Calculations on an N vacancy with added 2 H near the interface of Al2O3 on GaN(0001) (1.5 Å into the GaN from interface 1, the Ga face, (0001), of GaN against Al2O3) with HISS (remark: one site in one model; one charge is only metastable; an unsure charge correction; the same calculation in HSE06 missed its lab check) yield a -1/-3 CTL relative to the GaN VBM of 4.39 eV and a -2/-3 CTL relative to the GaN VBM of 4.34 eV.

Calculations on an N vacancy in the interfacial region of pseudomorphic Al0.5Ga0.5N on GaN(0001) (depth 3.6 Å in GaN, interface 2 = N-polar (000-1) GaN meeting Al0.5Ga0.5N, 4 Ga nearest neighbours) with TASK (remark: one site in one model; one charge is only metastable; the same calculation in HSE06 missed its lab check) yield a +3/+1 CTL relative to the GaN VBM of -0.03 eV and a +2/+1 CTL relative to the GaN VBM of -0.13 eV.

Calculations on near-interface V_Ga, fully strained (pseudomorphic) Al0.25Ga0.75N on GaN(0001) (depth 1.0 Å in GaN, interface 1 = Ga-polar (0001) GaN meeting Al0.25Ga0.75N, 4 N nearest neighbours) with TASK (remark: one site in one model; the defect moves or rebonds away from this site; the same calculation in HSE06 missed its lab check) yield a +3/0 CTL relative to the GaN VBM of 0.03 eV.

With HISS, we obtain for interstitial O near the interface of HfO2 on GaN(0001) (4.4 Å into the amorphous HfO2 from interface 2, the N face, (000-1), of GaN against HfO2, bonded to 3 Hf + 1 O at charge 0, bonded to 4 Hf at charge -2) (remark: one site in one model; a metastable level in HSE06; not converged with the cell's size; the same calculation in HSE06 missed its lab check) a -1/-2 CTL relative to the GaN VBM of 0.95 eV.

Calculations on O_i near the SiO2/GaN interface, both polar faces of GaN (0.2 Å into the GaN from interface 1, the Ga face, (0001), of GaN against SiO2, bonded to 2 Ga + 1 N at charge +2, bonded to 3 Ga at charge -2) with HSE06 (remark: one site in one model; this method missed its lab check) yield a +1/0 CTL relative to the GaN VBM of 0.51 eV, a thermodynamic transition level (+1/0), energy below the conduction band edge of GaN of 2.70 eV, a +1/0 CTL referenced to the VBM of amorphous SiO2 of 1.54 eV, a depth of the (+1/0) defect level below the conduction band edge of amorphous SiO2 of 5.93 eV, a 0/-2 CTL relative to the GaN VBM of 2.25 eV and a thermodynamic transition level (0/-2), energy below the conduction band edge of GaN of 0.96 eV.

Calculations on an N vacancy near the interface of Si3N4 on the polar faces of GaN (2.2 Å into amorphous Si3N4 from interface 2 (N face, (000-1), of GaN), site bonded to 3 Si) with r2SCAN (remark: one site in one model; the glass itself may hold the carrier; a nearby site is lower; a lower state of another sort isn't counted; its rebonding leaves an atom further out short of a bond; not converged with the cell's size; the same calculation in HSE06 missed its lab check) yield a +3/+1 CTL relative to the GaN VBM of 0.86 eV.

Calculations on an N vacancy with added F near the interface of Al2SiO5 on GaN(0001) (0.8 Å into the GaN from interface 2, the N face, (000-1), of GaN against Al2SiO5) with TASK (remark: one site in one model; one charge is only metastable; includes a wider rearrangement of the stack; the same calculation in HSE06 missed its lab check) yield a +2/+1 CTL relative to the GaN VBM of 3.58 eV.